Simulation summary

Q: What does GW (G0W0@HSE06) give for Co2Si-type Sr2Ge (start: HSE06)?
A: The computed band gap is 1.04 eV.

Q: What does r2SCAN meta-GGA give for FeCo6Al5 in P4/mmm?
A: The computed band gap is 0.00 eV.

Q: What does HSE06 hybrid DFT give for SrAu2SiSe4 in I222?
A: The computed band gap is 1.34 eV.

Q: What does HSE06 hybrid DFT give for Zn2HfO4 in C2/m?
A: The computed band gap is 4.56 eV.

Task: estimate the r2SCANh result for LaIrO4 in P2_1/c.
Answer: computed band gap 1.00 eV

Task: estimate the HSE06 hybrid DFT result for KCaAsTe3 in P2_1/c.
Answer: computed band gap 1.37 eV

Task: estimate the HSE06 hybrid DFT result for BaLaAgTe3 in Pnma.
Answer: computed band gap 1.57 eV

Q: What does HSE06 hybrid DFT give for KBa8Ag7Te8F8 in I-4m2?
A: The computed band gap is 2.52 eV.

Task: estimate the r2SCANh result for Ca8PbZn7O16 in Cm.
Answer: computed band gap 2.62 eV

Q: What does HSE06 hybrid DFT give for AgCu2PSe4 in I-42m?
A: The computed band gap is 1.25 eV.

Q: What does G0W0 with spin-orbit coupling give for AlAsSe3 in Cmc21?
A: The computed band gap is 1.77 eV.

Task: estimate the HSE06+D3 result for chalcopyrite LiGaTe2 in I-42d.
Answer: computed band gap 2.42 eV
Measurements on it find a band gap of 2.41 eV (chalcopyrite, single crystal, 298 K).